DFT results

Within r2SCAN+rVV10, a 2D slab of PbSeO3 [P2_1/m] (N = 2 layers) is found to have an E_vac − E_VBM of 6.05 eV.